Simulation summary

Compound	Space group	Case	Theory	Remark	Result
fergusonite lutetium niobate	C2/c, No. 15	-	HSE06	doubtful	CBM effective mass 1.40 m0
CoFe7	Fm-3m, No. 225	-	PBEsol+SOC	doubtful	net spin moment 0.40 μ_B/atom
MnCo4Te6	R-3, No. 148	-3% (0001) biaxial strain, out-of-plane dimension fixed	HSE06	not the ground state	D(E) averaged from about 0.4 eV below to about 0.4 eV above EF 0.291 states/eV per atom; electron spin polarization in an energy window around EF 54.73 %; maximum spin magnetic moment on a single atom 4.176 Bohr magnetons
Pb2FeTaO6 (lead iron tantalate)	P4/mmm, No. 123	biaxially strained by -2.4% in the (110) plane	r²SCAN	not the ground state	lattice constant a 3.977 Å; lattice constant c 7.909 Å; calculated density 9.930 g/cm^3; average nearest-neighbor distance 2.105 Å; distance from iron to the closest atom in its first coordination shell 1.988 Å; maximum distance from Fe to its first-shell neighbors 2.004 Å
CaRuC	P4/nmm, No. 129	-	HSE06	-	atomic volume 19.1 Å3/atom
BaCa5ZrO8	Immm, No. 71	-	r²SCAN0	-	computed lowest direct band-gap energy E_dir 6.118 eV
LaBi4ScO9	Cm, No. 8	keeping the LaY4ScO9 lattice	BEEF-vdW	-	computed energy band gap 1.76 eV
Hf2Te3SCl4	Cm, No. 8	-	GW (G₀W₀@r²SCAN)	-	computed energy band gap 1.76 eV